Simulation summary

Calculations on Ta4NbGe3 (space group I4/mcm) with optB88-vdW yield a density of states within about 0.4 eV of the Fermi energy of 0.526 states/eV per atom. Calculations on the (100) MnCo5Zn2 surface (space group I4/mmm) (slab thickness = 4.0 Å) with DFT-HSE06 yield a work function φ of 4.25 eV. With DFT-HSE06, we obtain for TaFePt2 (space group I4/mmm) (remark: doubtful: it includes the strain energy of another functional's geometry) an E_form of -0.73 eV atom⁻¹. With DFT-PBEsol, we obtain for the (100) MgMnCu2S4 surface (space group I-42m) (slab thickness = 13.3 Å) a net spin moment of 0.47 μ_B/atom.